Simulation summary

According to PBEsol+D3(BJ), CsCdP [P63/mmc] has a formation energy of -0.33 eV per atom.

According to SCAN, YScIrNi [F-43m] (remark: doubtful: it includes the strain energy of another functional's geometry) has a formation energy of -0.77 eV per atom.

At the optB86b-vdW level, Al3BN2P2 [Pm] (remark: doubtful: it includes the strain energy of another functional's geometry) shows a formation energy of -0.78 eV per atom.

At the rSCAN level, YAl2CNO [R-3m] (remark: doubtful: it includes the strain energy of another functional's geometry) shows a formation energy of -1.80 eV per atom.

At the HSE level, GaGe5 [P-6m2] (remark: doubtful: it includes the strain energy of another functional's geometry) shows a formation energy of 0.42 eV per atom.

According to r2SCAN-L, Zr2TaCN [C2] (remark: doubtful: it includes the strain energy of another functional's geometry) has a formation energy of -1.06 eV per atom.

According to HSE, Au2ZnSiO4 [I-4] has a formation energy of -1.14 eV per atom.

At the LDA level, ZrMoSi [P-62m] shows a formation energy of -0.69 eV per atom.

According to LDA, In7P4As3 [R3m] has a formation energy of -0.21 eV per atom.

At the SevenNet-0 (machine-learned potential) level, Sr3Ga2Se6 [I4/mmm] shows a formation energy of -1.29 eV per atom.

According to r²SCAN, ordered Hf0.5Zr0.5TaN [Imma] has a formation energy of -1.25 eV per atom.

At the GGA-PBEsol level, ordered In0.4Ga0.6As0.6Sb0.4 [R3m] shows a formation energy of -0.15 eV per atom.

At the r²SCAN level, Er2BiN2 [I4/mmm] shows a formation energy of -1.01 eV per atom.

At the optPBE-vdW level, BiSnSbTe4 [R3m] shows a formation energy of -0.22 eV per atom.

According to r2SCAN+SOC, SrAu2AgGe [Imm2] has a formation energy of -0.46 eV per atom.

According to PET-OMat-S (machine-learned potential), In2BP2Sb [P3m1] has a formation energy of 0.33 eV per atom.

At the GGA-PBEsol level, ScTiB4 [Immm] shows a formation energy of -1.00 eV per atom.

According to vdW-DF-cx, HfPdAgAl [F-43m] has a formation energy of -0.49 eV per atom.

At the GGA-PBEsol level, ordered Ba0.5Sr0.5Pd2Sn2 [P-1] shows a formation energy of -0.73 eV per atom.

According to N12, Pb3Te4 [R-3m] (remark: doubtful: it includes the strain energy of another functional's geometry) has a formation energy of -0.15 eV per atom.

At the mBEEF level, Ta2CSb [P63/mmc] shows a formation energy of -0.31 eV per atom.

According to r²SCAN, RbBeBr3 [Cmc21] has a formation energy of -1.64 eV per atom.

According to GGA-PBEsol, SrSnO3 [Imma] has a formation energy of -2.32 eV per atom.

According to HSE, Ca2InSn [P4/mmm] has a formation energy of -0.56 eV per atom.

At the r²SCAN level, ordered Sn0.5Si0.5P [I-42d] shows a formation energy of 0.06 eV per atom.

At the GGA-PBEsol level, Hf2RuSi2 [Immm] shows a formation energy of -0.91 eV per atom.

According to HSE, Ta3Au [Cmmm] (remark: doubtful: it includes the strain energy of another functional's geometry) has a formation energy of -0.06 eV per atom.

At the HSE level, Pb2Zn3S3Te2 [R3m] shows a formation energy of -0.53 eV per atom.

According to r²SCAN, SrCaPt2Cd [Imm2] has a formation energy of -0.84 eV per atom.

According to BLYP, LaCu2SiAs [I4mm] has a formation energy of -0.50 eV per atom.

At the r2SCAN+SOC level, BeHg7SSe7 [P3m1] shows a formation energy of -0.30 eV per atom.

At the GGA-PBEsol level, Hg2Cu3S3Te2 [R3m] shows a formation energy of -0.09 eV per atom.